| Crystal | Case | Method | Remark | Molecular adsorption energy (negative if bound) [eV] |
|---|---|---|---|---|
| clean TiN(100) surface | bis(cyclopentadienyl)ruthenium adsorbed on a full inhibitor layer of ethanol (bound by EtOH → C2H5O* + ½ H2; 6.7 per nm²), less one molecule per cell,, 1.78 nm² cell | optB88-vdW//r²SCAN+rVV10 | not checked against measurements; its electronic state is in doubt | -0.88 |